Cu<sub>5</sub>Ga<sub>2</sub>Mg (space group P4/mmm), neutral interstitial O atom, 32-atom supercell by DFT (r2SCAN) → DOS within ~0.4 eV of E<sub>F</sub> 0.249 states/eV per atom
Hg2CuTi-type CoGeMn<sub>2</sub>, Pb on the Ge site, 1 out of 8 by DFT (r2SCAN) (remark: doubtful: the average over energy may be far from the value at the Fermi level itself, and can even change the other way) → DOS within ~0.4 eV of E<sub>F</sub> 0.531 states/eV per atom, spin polarisation of the electronic states near the Fermi level -30.07 %
As<sub>6</sub>Mo<sub>3</sub>Nb (space group Cm), neutral Nb-on-Mo antisite defect (next to 6 As), 30-site supercell, all Δμ = 0 relative to the elemental phases by DFT (r2SCAN) → E<sub>form</sub> -0.39 eV
(10-10) CoSn<sub>8</sub> surface (space group P-62m), slab thickness = 13.9 Å by r2SCAN+rVV10 → DOS within ~0.2 eV of E<sub>F</sub> 0.547 states/eV per atom
BrCl<sub>3</sub>Cs<sub>2</sub>F<sub>2</sub>Ge (space group Fmm2) by AM05 (remark: doubtful: it includes the strain energy of another functional's geometry) → formation energy referenced to the I4/mmm phases of Cs<sub>2</sub>GeF<sub>2</sub>Cl<sub>4</sub> and Cs<sub>2</sub>GeF<sub>2</sub>Br<sub>4</sub> 1.832 meV per atom
PNO (space group Cc), F substituting for O, 1 in 12 by DFT (r2SCAN) → length of lattice vector a 6.789 Å, b 6.425 Å, c-axis lattice parameter 4.841 Å, per-atom volume change ΔV/V<sub>0</sub> 2.335 %
gamma2-Mn5Al8 (space group R3m), In substituting for Al (next to 8 Al and 3 Mn), 1 in 16 by PBEsol+DMFT → largest local d moment surviving at long times in the paramagnet 2.231 μ_B, largest instantaneous d-electron local moment 2.827 μ_B
Mo<sub>3</sub>Nb<sub>2</sub> (space group P4/mmm) by DFT (r2SCAN) → length of lattice vector a 3.204 Å, c-axis lattice parameter 16.06 Å
Co<sub>2</sub>Ta (space group Fd-3m), In on the Co site, 1 out of 16 by hybrid DFT (HSE06) (remark: doubtful) → net spin magnetisation per cell 34.44 μ_B
S<sub>3</sub>Se<sub>4</sub>Zn<sub>7</sub> (space group Imm2) by MACE-MPA-0 (machine-learned potential) → mean atomic volume 22.2 Å³ per atom
Al<sub>2</sub>CoTi (space group P4/mmm), neutral Co-site vacancy, 32-site supercell, all Δμ = 0 relative to the elemental phases by DFT (LDA) (remark: doubtful: it includes the strain energy of another functional's geometry) → E<sub>form</sub> 1.10 eV
O<sub>8</sub>Ti<sub>2</sub>VW (space group Cmmm), neutral W-on-Ti antisite defect, 24-site supercell, all Δμ = 0 relative to the elemental phases by DFT (r2SCAN) (remark: not the ground state; doubtful) → E<sub>form</sub> 4.26 eV
Ti2AlSn (space group P4/mmm), Mo substituting for Ti, 1 in 16 by OFR2 → DOS within ~0.4 eV of E<sub>F</sub> 0.713 states/eV per atom
(10-11) Ag<sub>6</sub>Au<sub>7</sub> surface (space group R-3m), slab thickness = 13.9 Å by hybrid DFT (HSE06) → calculated band gap E<sub>g</sub> 0.00 eV
S<sub>3</sub>TeW<sub>2</sub> (space group Cm), sheet, layer number N = 1 by optB86b-vdW (remark: doubtful) → conduction band minimum below the vacuum level 4.42 eV
Sr2Rh, (111) film, about 8 Å thick, with Na for the outermost Sr by PBEsol+DMFT → calculated band gap E<sub>g</sub> 0.52 eV
RuRh7Pt4 (space group P-3m1), Al substituting for Pt (site 1 of 2), 25% Al by rMS-RPBEl → DOS within ~0.4 eV of E<sub>F</sub> 1.174 states/eV per atom
Hf<sub>6</sub>N<sub>7</sub>Ti (space group R-3), neutral N-site vacancy (next to 5 Hf and 1 Ti), 28-atom supercell by DFT (r2SCAN) → mean outward NN displacement Δr around the defect 0.027 Å, largest atomic shift in the host crystal 0.080 Å
Mo<sub>2</sub>NbV<sub>5</sub> (space group I4/mmm) by DFT (r2SCAN) → DOS within ~0.4 eV of E<sub>F</sub> 1.296 states/eV per atom
BrEu<sub>2</sub>P (space group R-3m) by HSEsol → maximum site-projected spin moment 6.905 μ_B
MoReSe<sub>4</sub> (space group Pmmn), sheet, 4 ML by DFT (LDA) → calculated band gap E<sub>g</sub> 0.00 eV
CrNi7 (space group P4/mmm), V substituting for Cr, 1 in 4 by DFT (r2SCAN) (remark: doubtful: it includes the strain energy of another functional's geometry) → substitution energy E<sub>sub</sub> -1.22 eV
CoNiTa<sub>2</sub>Ti<sub>4</sub> (space group P4/mmm) by MACE-MPA-0 (machine-learned potential) → mean atomic volume 15.4 Å³ per atom
Ag<sub>3</sub>As<sub>2</sub>CsRb<sub>2</sub> (space group R-3m), neutral As-site vacancy, 32-site supercell, all Δμ = 0 relative to the elemental phases by DFT (PBEsol) (remark: doubtful) → E<sub>form</sub> 2.46 eV